Calculated properties

Compound	Space group	System	Theory	Remark	Result
Fe7Al2	P-3m1	-	r²SCAN	-	DOS near EF (about ±0.4 eV) 0.543 states/eV per atom; near-EF spin polarization -34.46 %; maximum local spin moment 2.503 μ_B
Au4AgCu2	Pbam	Pd replacing Au (12-fold site), 1 out of 16	HSE	-	substitutional energy -0.33 eV
MgFeF4	C2/c	-	GGA-PBEsol	-	formation energy per atom -2.62 eV/atom
Hf3Ir2CuAl3	P-62m	(10-10) surface, 18.6 Å film	HSE	-	work function Φ 4.11 eV
Zn3Al2Te6	R3	-	r²SCAN	-	theoretical largest gap near EF 2.067 eV; theoretical energy of the lowest unoccupied state relative to the highest occupied state 2.067 eV
PbSnSSe	P2_1/m	P replacing Se, 1 out of 8	GGA-PBEsol	-	theoretical energy of the lowest unoccupied state relative to the highest occupied state 0.000 eV
Np2SO	P4/mmm	-	GGA-PBEsol	-	cell volume per atom 16.9 Å3/atom
Ta2VO6	P42/mnm	Zr substituting for Ta, 1 in 8	PBE0	not the ground state	theoretical largest gap near EF 1.030 eV; theoretical energy of the lowest unoccupied state relative to the highest occupied state 0.000 eV; total magnetic moment per cell 11 μ_B; maximum local spin moment 2.251 μ_B
MoP	P-6m2	-	GGA-PBEsol	-	DOS near EF (about ±0.4 eV) 0.395 states/eV per atom
La2Pt3NiIn2	P3m1	(11-20) slab, film thickness 4.6 Å	r²SCAN	-	DOS near EF (about ±0.2 eV) 0.519 states/eV per atom
Mg3LaAl8	P3	neutral Mg on the Al site (site 1 of 4), vs. pure elements, 36 atoms/cell	OFR2	doubtful: it includes the strain energy of another functional's geometry	formation energy 0.20 eV
MgPbF6	R-3	(11-20) slab, film thickness 8.0 Å	HSE12	-	EA 5.98 eV
MgHf2Ir3	P4/mmm	-	GGA-PBEsol	-	lowest zone-center optical phonon frequency (negative if imaginary) 67.94 cm^-1
Co2GaGe	Fm-3m	(110) slab, film thickness 8.1 Å	r²SCAN	-	theoretical Eg 0.00 eV
CsTiTe2	C2/c	(001) surface, 5.9 Å film	HSE	-	EA 3.69 eV
Pd2Te3	P-3m1	(10-10) slab, film thickness 14.2 Å	r²SCAN	-	DOS near EF (about ±0.2 eV) 0.322 states/eV per atom
TaRh2	Pnma	(001) slab, film thickness 8.2 Å	r²SCAN	-	⟨dNN⟩ 2.510 Å; separation of the film's two opposite outermost atomic planes 6.564 Å; minimum distance between any two atoms 2.434 Å
TiTaCo2Al4	Pmm2	neutral Ta vacancy, 32-atom cell	HSE	-	DOS near EF (about ±0.4 eV) 0.295 states/eV per atom
Zr2PdSi2	Immm	neutral Pd on the Si site, 35-atom supercell	r²SCAN	-	DOS near EF (about ±0.4 eV) 0.565 states/eV per atom
BaRhGe3	I4mm	(100) slab, film thickness 11.3 Å	GGA-PBEsol	-	work function Φ 3.65 eV
Cu7Si	Fm-3m	Ga replacing Si, 1 out of 4	HSE	-	DOS near EF (about ±0.4 eV) 0.200 states/eV per atom
Pd6BC	P312	-	PET-OMAD-S (machine-learned potential)	-	formation energy per atom -0.06 eV/atom
Sb2SeTe2	-	neutral Te on the Se site in a sheet, 20-atom supercell	mTASK	doubtful	E_vac − E_VBM 5.07 eV
YCu4P2	P42/mnm	(001) surface, 5.6 Å film	r²SCAN	-	theoretical Eg 0.00 eV